{"compound": "*CH₃C(C)C(CH₂)O + *O → *CH₃C(C)C(CH)O + *OH on Ru(0001)", "method": "rev-vdW-DF2", "remark": "not checked against measurements", "reaction energy at infinite separation of the adsorbed species [eV]": 0.77}
{"compound": "bare Mo(110)", "system": "reaction ZnEt2 → ZnEt* + Et* (ZnEt2 = diethylzinc) at a full inhibitor layer of (dimethylamino)trimethylsilane (bound by SiMe3(NMe2) → SiC5H14N* + ½ H2; 2.0 per nm²), less one molecule per cell,, 1.54 nm² cell", "method": "r2SCAN+rVV10", "remark": "not checked against measurements", "ΔE, separated reactants → adsorbed products [eV]": -2.91}
{"compound": "Si(100)-(2×1) surface with every surface dimer terminated by one F per atom", "system": "etch step (*O)2(*SiF)SiF + F(g) → (*O)(*SiF)SiF2 + *O• (F• breaking the Si-O back bond, from the Si side; O inserted in two of its back bonds), cell area 1.18 nm²", "method": "RPBE//r2SCAN+rVV10", "remark": "not checked against measurements; other bonds change too", "reaction energy from the separated reactants to the product [eV]": -4.16}
{"compound": "the reaction Ni(tmeda)(C2H5)Cl* → Ni(tmeda)(C2H4)Cl* + H* on Al/Ni-terminated NiAl(110)", "system": "tmeda: tetramethylethylenediamine", "method": "RPBE//rev-vdW-DF2", "remark": "this method puts whole depositions too far uphill; a bond is so stretched that an adsorbate may be little more than its pieces", "reaction energy at infinite separation of the adsorbed species [eV]": 0.25}
{"compound": "surface step RuCl(CO)₃(ads) → Ru(CO)₃(ads) + Cl(ads) on CsCl-structured RuSi(110) with mixed Ru/Si termination", "method": "RPBE//rev-vdW-DF2", "remark": "this method puts whole depositions too far uphill", "reaction energy at infinite separation of the adsorbed species [eV]": -0.03}
{"compound": "amorphous SiO2 with 4.1 OH per nm²", "system": "reaction [C2H3O2]* + HfCp(NMe2)3 → NMe2* + [C2H3O2]Hf(C5H5)(NMe2)2 (HfCp(NMe2)3 = (cyclopentadienyl)tris(dimethylamido)hafnium) at a full inhibitor layer of acetic acid (bound by AcOH + OH* → C2H3O2* + H2O; 3.4 per nm²), less one molecule per cell,, 1.45 nm² cell", "method": "optB88-vdW//r2SCAN+rVV10", "remark": "not checked against measurements; one patch of a glass that a learned potential made; the separated products may be too high; the slab has a lower form", "reaction energy to the fully separated products, referenced to the separated reactants [eV]": -0.36}
{"compound": "bare monoclinic ZrO2(-111)", "system": "etch step *ZrBr + HBr(g) → *ZrBr-Br + H (on 1 O) (HBr splitting its H-Br bond; once the site has reacted with 1 HBr), 1.33 nm² cell", "method": "ωB97M-V//r2SCAN+rVV10", "remark": "not checked against measurements; other bonds change too; the product isn't quite the equation's", "reaction energy from the separated reactants to the product [eV]": -1.17}
{"compound": "the reaction CCCCC* → CCCC* + C* on Si-terminated NiSi2(111)", "method": "r2SCAN+rVV10//rev-vdW-DF2", "remark": "not checked against measurements; the surface itself rearranges", "reaction energy at infinite separation of the adsorbed species [eV]": 1.62}